Calculated properties

When HfCoPdGa (F-43m) is calculated with r2SCAN meta-GGA, the sizes of spin moments (with spin-orbit coupling, Co) is 1.64 μB.